beta-lead orthophosphate | r²SCAN+rVV10 | mass density 7.78 g/cm³ | signed distance to the hull of all other phases (positive above) 5 meV/atom | cohesive energy per atom 5.12 eV atom⁻¹; vs lab value: Pb3(PO4)2 (low-temperature monoclinic, C2/c): density 7.43 g/cm³ (single crystal, X-ray density)
trigonal CdBaSbH [P-3m1] | r²SCAN | calculated Kane energy parameter of the lowest vertical band-to-band transition 10.47 eV | calculated absorption onset relative to the band gap 0.07 eV